First-principles data

Si27C18O45H54 supercell representing low-k OSG (SiCOH) with 2 terminal methyls per 3 Si, reaction Si-CH3 + NH3 → Si-NH2 + CH4 of one molecule with one Si-CH3 bond, at one 1.84 Å bond picked as typical, with the attacked Si bonded to 3 O and 1 C, and the leaving C to 3 H and 1 Si at angles of 109°, 111° and 113° to the bond | r²SCAN+rVV10 (remark: this method missed its lab check on reaction energies; the glass is a bond-switching model) | free energy change of the reaction at 25 °C with the by-product evolved as gas and every gaseous species at 1 bar: -0.70 eV | free energy change of the reaction at 400 °C with the by-product evolved as gas and every gaseous species at 1 bar: -0.66 eV | free energy change of the reaction at 900 °C with the by-product evolved as gas and every gaseous species at 1 bar: -0.62 eV
hydrogenated amorphous silicon carbonitride (a-SiCN:H, 21 at.% H, Si46N32C26H28 cell), reaction Si-H + H2O → Si-OH + H2 of one molecule with one Si-H bond, at one 1.49 Å bond picked for a low transition state, with the attacked Si bonded to 1 H, 1 N and 2 C, and the leaving H to 1 Si | r²SCAN+rVV10 (remark: this method missed its lab check on reaction energies; the glass is a bond-switching model; this glass's gap and easiest reactions may be those of defects) | free energy change of the reaction at 25 °C with the by-product evolved as gas and every gaseous species at 1 bar: -1.07 eV | free energy change of the reaction at 400 °C with the by-product evolved as gas and every gaseous species at 1 bar: -0.96 eV | free energy change of the reaction at 900 °C with the by-product evolved as gas and every gaseous species at 1 bar: -0.86 eV
SiOCN (amorphous, 11 at% H, model formula Si40O40N18C10H14), reaction Si-O + HF → Si-F + H-O of one molecule with one Si-O bond, at one 1.62 Å bond picked as typical, with the attacked Si bonded to 3 O and 1 N, and the leaving O to 2 Si at an angle of 120° to the bond | r²SCAN+rVV10 (remark: this method missed its lab check on reaction energies; the glass is a bond-switching model; the attacked bond doesn't fully break) | reaction free energy (25 °C, 1 bar of each gas): 1.04 eV | reaction free energy (400 °C, 1 bar of each gas): 1.62 eV | reaction free energy (900 °C, 1 bar of each gas): 2.36 eV
a-SiOₓ (x = 1.75, Si40O70 model), reaction Si-O + HF → Si-F + H-O of one molecule with one Si-O bond, at one 1.63 Å bond picked as typical, with the attacked Si bonded to 3 O and 1 Si, and the leaving O to 2 Si at an angle of 147° to the bond | r²SCAN+rVV10 (remark: this method missed its lab check on reaction energies; the glass is a bond-switching model; the attacked bond doesn't fully break) | reaction free energy (25 °C, 1 bar of each gas): 1.06 eV | reaction free energy (400 °C, 1 bar of each gas): 1.62 eV | reaction free energy (900 °C, 1 bar of each gas): 2.36 eV
vitreous As2Se3, reaction As-Se + H2O → As-OH + H-Se of one molecule with one As-Se bond, at one 2.43 Å bond picked as typical, with the attacked As bonded to 3 Se, and the leaving Se to 2 As at an angle of 98° to the bond | r²SCAN+rVV10 (remark: this method missed its lab check on reaction energies; a learned potential made the glass) | reaction free energy (25 °C, 1 bar of each gas): 1.10 eV | reaction free energy (400 °C, 1 bar of each gas): 1.63 eV | reaction free energy (900 °C, 1 bar of each gas): 2.29 eV
vitreous CaMgSi2O6, reaction Mg-O + H2O → Mg-OH + H-O of one molecule with one Mg-O bond, at one 2.02 Å bond picked for a low transition state and for a low product, with the attacked Mg bonded to 5 O, and the leaving O to 1 Si, 1 Mg and 1 Ca at angles of 88° and 118° to the bond | r²SCAN+rVV10 (remark: this method missed its lab check on reaction energies; a learned potential made the glass; other bonds change too; the search is unsure in glasses with a metal; the attacked bond doesn't fully break; includes a lasting rearrangement of the glass) | reaction free energy (25 °C, 1 bar of each gas): -0.66 eV | reaction free energy (400 °C, 1 bar of each gas): -0.02 eV | reaction free energy (900 °C, 1 bar of each gas): 0.80 eV
C96H54 model of a-C:H at 36 at% H, reaction C=C + HF → C(F)-CH of one molecule with one C=C bond, at one 1.32 Å bond picked as typical, with the attacked C bonded to 3 C, and the double bond's other C to 3 C at angles of 116° and 126° to the bond | r²SCAN+rVV10 (remark: this method missed its lab check on reaction energies; the glass is a bond-switching model) | reaction free energy (25 °C, 1 bar of each gas): 1.08 eV | reaction free energy (400 °C, 1 bar of each gas): 1.71 eV | reaction free energy (900 °C, 1 bar of each gas): 2.54 eV
SiBCN (amorphous, 8 at% H, model formula Si28B24N54C8H10), reaction B-N + H2O → B-OH + H-N of one molecule with one B-N bond, at one 1.46 Å bond picked for a low transition state, with the attacked B bonded to 2 N and 1 C, and the leaving N to 1 B and 2 Si at angles of 109° and 114° to the bond | r²SCAN+rVV10 (remark: this method missed its lab check on reaction energies; the glass is a bond-switching model; this glass's gap and easiest reactions may be those of defects; the attacked bond doesn't fully break) | reaction free energy (25 °C, 1 bar of each gas): -0.41 eV | reaction free energy (400 °C, 1 bar of each gas): 0.22 eV | reaction free energy (900 °C, 1 bar of each gas): 1.01 eV